Lu2AgGa3 (P3m1, no. 156) / r2SCAN / shear modulus: 53 GPa / Young's modulus: 131 GPa
R-3 YI3 (0001)/Ibam SiS2 (010) / r²SCAN+rVV10 / work of separation: 0.160 J/m² / shortest distance across: 3.83 Å / interface dipole: -0.0352 eV
P41212 SiO2 (101) on P63/mmc MoSe2 (0001) / r²SCAN+rVV10 with HSE06 band edges / valence offset (film less substrate): -4.24 eV / conduction offset (film less substrate): 1.91 eV
R-3m MgCN2 (01-12) on P3121 GeO2 (10-10) / r²SCAN+rVV10 with HSE06 band edges / valence offset (film less substrate): 1.67 eV / conduction offset (film less substrate): 1.26 eV
Cmcm CaSO4 (001) on P63mc ZnO (10-10) / r²SCAN+rVV10 with HSE06 band edges / valence offset (film less substrate): -1.73 eV / conduction offset (film less substrate): 3.97 eV
Al3Sc (111)–Al-terminated γ-LiAlO2-structured LiAlO2 (101) interface / r²SCAN+rVV10 with HSE06 band edges / electron barrier: 2.46 eV
R-3m HgIn (11-20)/Fm-3m SrS (100) / r²SCAN+rVV10 with HSE06 band edges (remark: this method failed a lab check: a barrier's change between two metals on one substrate) / electron barrier: 0.919 eV / hole barrier: 2.50 eV
F-43m ZnS (110)/R-3m NaHoS2 (0001), coincidence cell 4 / r²SCAN+rVV10 / work of separation: 0.244 J/m² / shortest distance across: 2.72 Å / interface dipole: 0.495 eV
P6322 Ni3N (10-11)/P42/mnm SnO2 (101) / r²SCAN+rVV10 with HSE06 band edges (remark: this method failed a lab check: a barrier's change between two metals on one substrate) / electron barrier: -0.0321 eV / hole barrier: 2.88 eV
Fm-3m CdO (100) on Cmc21 Bi2SiO5 (100) / r²SCAN+rVV10 with HSE06 band edges / valence offset (film less substrate): 0.370 eV / conduction offset (film less substrate): -2.49 eV
Ti3Si (Pnma, no. 62) / r2SCAN / density: 4.32 g/cm³ / energy above competing phases: 72 meV/atom / cohesive energy: 5.14 eV/atom / states at Fermi level: 0.81 per eV per atom
I4/mmm MoSi2 (001)/Pnma SrSnO3 (001) / r²SCAN+rVV10 with HSE06 band edges (remark: this method failed a lab check: a barrier's change between two metals on one substrate) / electron barrier: 0.121 eV / hole barrier: 3.45 eV
F-43m ZnS(110) on I4/mmm Sr2ZnN2(001), fit 2 / r²SCAN+rVV10 with HSE06 band edges / valence offset (film less substrate): -2.59 eV / conduction offset (film less substrate): -0.809 eV
Fm-3m SrF2(110) on Fd-3m C(110), fit 2 / r²SCAN+rVV10 / shortest distance across: 2.98 Å
R-3m RbPrSe2 (10-14) on I4/mmm SnF4 (001) / r²SCAN+rVV10 with HSE06 band edges (remark: 4f levels left out) / valence offset (film less substrate): 5.42 eV / conduction offset (film less substrate): 2.39 eV
R3m MoS2 (0001) on R-3m RbYS2 (0001) / r²SCAN+rVV10 with HSE06 band edges / valence offset (film less substrate): -0.574 eV / conduction offset (film less substrate): -2.38 eV
P63/mmc Mg (10-10)/I41/amd YSi2 (103) / r²SCAN+rVV10 / work of separation: 1.37 J/m² / shortest distance across: 2.56 Å / contact potential: -0.693 eV
F-43m GaAs (100)/I41/a BaWO4 (001) / r²SCAN+rVV10 / work of separation: 0.770 J/m² / shortest distance across: 2.11 Å / interface dipole: 1.51 eV
P21/m HfSe3 (001) on Pm-3m Sr3BiN (110) / r²SCAN+rVV10 with HSE06 band edges / valence offset (film less substrate): -0.827 eV / conduction offset (film less substrate): -0.725 eV
I4/mcm Ni2B (101)/Fm-3m CaS (100) / r²SCAN+rVV10 with HSE06 band edges (remark: this method failed a lab check: a barrier's change between two metals on one substrate) / electron barrier: 1.37 eV / hole barrier: 2.02 eV
W(110) on Ti-ended Ti3AlC2(0001) (312 MAX structure) / r²SCAN+rVV10 / work of separation: 5.12 J/m² / work of adhesion (at most twice the metal's surface energy): 5.12 J/m² / contact angle: 72.0 degrees / spacing: 2.46 Å
P41212 SiO2 (101) on P-3m1 MgCl2 (0001) / r²SCAN+rVV10 with HSE06 band edges / valence offset (film less substrate): -0.226 eV / conduction offset (film less substrate): 0.328 eV
Ag on a BAs (110) substrate / r²SCAN with HSE06 band edges (remark: this method failed a lab check: a barrier's change between two contacts on one III–V crystal; this method failed a lab check: a barrier's change between two nitrides or other such compounds on Si or Ge) / electron barrier: 1.42 eV / hole barrier: 0.341 eV
C2/c BiVO4 (010)/Pca21 HfO2 (100) / r²SCAN+rVV10 / work of separation: 2.35 J/m² / shortest distance across: 2.23 Å / interface dipole: -0.199 eV
Fm-3m NaBr(100) on R-3m KDyS2(10-14) / r²SCAN+rVV10 / work of separation: 0.649 J/m² / shortest distance across: 2.79 Å / interface dipole: -0.00941 eV
Ca4PbTi3O12 (P21/c, no. 14) / PBEsol / formation energy: -2.9 eV per atom
NaCuSi3S7 (P31, no. 144), (0001) facet / r2SCAN (remark: may be polar) / surface energy: 0.4 J/m²
Im-3m Cr (100)/Fm-3m MgO (100), coincidence cell 2 / r²SCAN+rVV10 / shortest distance across: 2.42 Å / interface dipole: 2.06 eV
R-3m Ba3Nb2O8 (01-12)/P4/nmm BaHfN2 (001) / r²SCAN+rVV10 / work of separation: 0.701 J/m² / shortest distance across: 2.53 Å / interface dipole: 0.434 eV
Pmc21 InGaN2 (100) [wurtzite (11-20)]/Cm InGa3N4 (010) [wurtzite (11-20)] / r²SCAN+rVV10 / work of separation: 3.96 J/m² / shortest distance across: 1.93 Å / interface dipole: 0.635 eV
Fm-3m ThP (100)/Fd-3m Ge (100), coincidence cell 4 / r²SCAN+rVV10 / shortest distance across: 2.87 Å / interface dipole: -1.73 eV
Mo3N2 (R-3c) / rev-vdW-DF2 / volume: 11 Å³ per atom